Computed values

B2GP-PLYP-D3(BJ)//ωB97X-D3(BJ) gives the gas-phase dissociative electron attachment e⁻ + LaH(vinyl)2 → LaH(vinyl) + C2H3⁻ (remark: not checked against measurements) a thermochemical threshold energy at 0 K of 2.80 eV. PBE0-D3(BJ)//ωB97X-D3(BJ) predicts that the gas-phase dissociative electron attachment e⁻ + HfH(NMe2)2 → Hf(NMe2)2⁻ + H (remark: not checked against measurements) has a thermochemical threshold energy at 0 K of 2.96 eV. B2GP-PLYP-D3(BJ)//ωB97X-D3(BJ) gives the gas-phase dissociative ionization e⁻ + SiH2(NHtBu)2 → SiH2(NHtBu)⁺ + NHtBu + 2 e⁻ (remark: not checked against measurements) a thermochemical threshold energy at 0 K of 10.39 eV. B2GP-PLYP-D3(BJ)//ωB97X-D3(BJ) predicts that the gas-phase dissociative ionization e⁻ + InMeCl → InMe + Cl⁺ + 2 e⁻ (remark: not checked against measurements) has a thermochemical threshold energy at 0 K of 15.59 eV. CCSD(T)//ωB97X-D3(BJ) predicts that the gas-phase dissociative ionization e⁻ + Nb(NtBu)H → NbH⁺ + NtBu + 2 e⁻ (remark: not checked against measurements; a large triples correction) has a thermochemical threshold energy at 0 K of 12.74 eV. PBE0-D3(BJ)//ωB97X-D3(BJ) gives the electron-impact fragmentation of C2F5Cl gas into the cation CF3CFCl⁺ and the atomic anion F⁻ (parent molecule: chloropentafluoroethane) (remark: not checked against measurements) a thermochemical threshold energy at 0 K of 10.56 eV. PBE0-D3(BJ)//ωB97X-D3(BJ) predicts that the gas-phase dissociative ionization e⁻ + SiH2Me → SiH2 + CH3⁺ + 2 e⁻ (remark: not checked against measurements) has a thermochemical threshold energy at 0 K of 12.92 eV. r²SCAN-D4//ωB97X-D3(BJ) predicts that the gas-phase ion-pair formation e⁻ + WFCl5 → WFCl4⁺ + Cl⁻ + e⁻ (remark: not checked against measurements) has a thermochemical threshold energy at 0 K of 7.37 eV.